Task: estimate the DFT (LDA) result for CsRbCd2SbAs [P1] (remark: doubtful: it includes the strain energy of another functional's geometry).
Answer: E$_f$ -0.4 eV atom⁻¹

Q: What does DFT-r2SCAN give for Cs$_2$SiH$_2$F$_4$ [#12]?
A: The calculated minimum direct band gap is 6.324 eV.

Task: estimate the r2SCAN+rVV10 result for ScSbSe3 [R3m].
Answer: m$_h$* (harmonic average over directions) 0.679 m_e

Task: estimate the DFT-PBEsol result for a (100)-oriented surface of PdGeBi [#12] (17.5-Å-thick slab).
Answer: surface energy σ 0.6 J/m²

Task: estimate the DFT-HSE06 result for Pd-site W ($\mathrm{W_{Pd}}$) (site 2 of 2) in D024 TiPd$_3$ [#194] (1 out of 36).
Answer: density of electronic states g(E) within roughly 0.4 eV on either side of the Fermi level 0.267 states/eV per atom

Task: estimate the DFT-r2SCAN result for LaCuO$_3$ [#14].
Answer: a-axis lattice constant 7.140 angstrom, b lattice parameter 4.976 angstrom and c lattice constant 9.356 angstrom

Task: estimate the DFT-PBEsol result for Ir$_3$Pt [#166].
Answer: volume 14 Å³ per atom

Task: estimate the DFT-HSE06 result for the (100) surface of HfNi7As2 [I4/mmm] (7.4 Å film).
Answer: calculated E$_g$ 0.0 eV

Q: What does DFT-r2SCAN give for YAgTiS$_4$ [#74]?
A: The E$_f$ is -1.5 eV atom⁻¹.

Task: estimate the SevenNet-l3i5 (machine-learned potential) result for NbCo$_3$ [#166].
Answer: bulk modulus K 223 GPa

Q: What does SCAN+rVV10 give for a (100)-oriented surface of MgNiP [#129] (9.4-Å-thick slab) (remark: doubtful: it includes the strain energy of another functional's geometry)?
A: The surface energy σ is 1.3 J/m².

Task: estimate the MACE-MPA-0 (machine-learned potential) result for a neutral Y vacancy defect ($\mathrm{Vac_{Y}}$) in CaY$_2$Ag$_6$ [#191] (27 atoms per supercell, pure elements as reference).
Answer: formation energy 2.4 eV

Q: What does DFT-HSE06 give for a (100)-oriented surface of Sr$_8$Ag [#139] (20.5-Å-thick slab)?
A: The calculated E$_g$ is 0.0 eV.

Task: estimate the DFT (LDA) result for BaLa$_5$S$_8$ [#82].
Answer: density of electronic states g(E) within roughly 0.4 eV on either side of the Fermi level 0.619 states/eV per atom

Q: What does SOGGA11-X give for Ga-site Re ($\mathrm{Re_{Ga}}$) in chalcopyrite silver gallium telluride (1 out of 8)?
A: The calculated largest energy gap near the Fermi level is 2.678 eV and the calculated energy separation between the highest filled and lowest empty states is 2.678 eV.
When undoped AgGaTe2 (chalcopyrite, I-42d) is measured, the band gap is 1.31 eV (300 K, direct).

Task: estimate the r2SCAN+rVV10 result for Ca substituting for Zn (site 2 of 2) in 4H-ZnS [P63mc] (1 in 16).
Answer: calculated largest energy gap near the Fermi level 2.645 eV and calculated energy separation between the highest filled and lowest empty states 2.645 eV
In experiments on undoped ZnS (4H, P63mc), the band gap is 3.85 eV.

Task: estimate the optB88-vdW result for a (010)-oriented surface of HgZn$_2$O$_3$ [#43] (5.1-Å-thick slab) (remark: doubtful: it includes the strain energy of another functional's geometry).
Answer: surface energy σ 1.2 J/m²

Task: estimate the DFT-PBEsol result for NiIn$_4$Ag [#123].
Answer: volume 20 Å³ per atom

Q: What does DFT-r2SCAN give for a neutral In-on-Rh antisite in RhPd2In4 [I4/mmm] (28-atom cell)?
A: The mean outward relaxation of the nearest neighbours around the defect is 0.124 angstrom and the maximum atomic displacement in the host lattice is 0.145 angstrom.

Task: estimate the DFT-PBEsol result for NaLiMnBr$_4$ [#82].
Answer: elastic constant C$_{44}$ 3.28 GPa, highest phonon frequency at q = 0 for the cell used in the calculation 304.4 1/cm, largest local magnetic moment (spin contribution) 4.326 μ_B, Poisson's ratio (Hill) 0.369, longitudinal wave velocity of the polycrystalline aggregate 1.763 km/s and shear sound speed (polycrystalline) 0.802 km/s

Task: estimate the r2SCAN+D4 result for Ag$_5$Cu$_2$ [#139].
Answer: density of electronic states g(E) within roughly 0.4 eV on either side of the Fermi level 0.270 states/eV per atom

Task: estimate the DFT-PBEsol result for a (11-20)-oriented surface of Cs$_2$AgAuTe$_2$ [#187] (9.5-Å-thick slab).
Answer: electron affinity χ 2.6 eV

Q: What does DFT-HSE06 give for Pb4Cd2S3Se3 [C2/m]?
A: The calculated E$_g$ is 1.0 eV.

Task: estimate the DFT-r2SCAN result for Zr3FeCu [C2/m].
Answer: density of electronic states g(E) within roughly 0.2 eV on either side of the Fermi level 0.914 states/eV per atom